First-principles data

Task: estimate the AM05 result for MgHfAl2 (space group P4/mmm).
Answer: N(E) within ~0.4 eV of E_F 0.346 states/eV per atom

Task: estimate the r²SCAN+SOC result for Cd substituting for Ca in Sr2CaAu2 (space group P4/mbm) (1 in 6).
Answer: N(E) within ~0.4 eV of E_F 0.584 states/eV per atom

Task: estimate the r2SCAN result for Ir substituting for Pt (6-fold site) in PtI3 (space group C2/c) (1 in 8).
Answer: a-axis lattice constant 7.001 Å, b 12.29 Å, unit cell dimension c 13.42 Å, average of the 6 shortest interatomic distances from the doping site 2.676 Å and change in cell volume per atom 0.335 %

Experimentally, bulk As2Se3 (amorphous) has an optical gap of 1.76 eV (300 K, liquid quenched).
Q: What does rVV10 give for a 2D form of As2Se3 (arsenic selenide) (space group #164) (3-layer slab)?
A: The calculated bandgap energy is 0.45 eV.

Task: estimate the LDA result for Mg2NiO3 (space group P-3m1).
Answer: calculated widest gap in the density of states around E_F 0.932 eV and calculated energy separation between the highest filled and lowest empty states 0.932 eV

Q: What does r2SCAN give for the neutral oxygen self-interstitial (O_i) in RbTlO (space group #12) (36 atoms/cell)?
A: The calculated widest gap in the density of states around E_F is 1.687 eV and the calculated energy separation between the highest filled and lowest empty states is 1.687 eV.

Q: What does HSE06 give for Sb substituting for Se in W3Se2Te4 (space group P-6m2) (1 in 8) (remark: doubtful: it includes the strain energy of another functional's geometry)?
A: The ΔE_sub is 2.02 eV.

Q: What does r2SCAN give for Pd7Ag2(10-10) surface (space group #162) (8.3 Å thin film)?
A: The average nearest-neighbor distance is 2.698 Å, the film thickness (nucleus to nucleus) is 7.088 Å and the min. internuclear distance is 2.648 Å.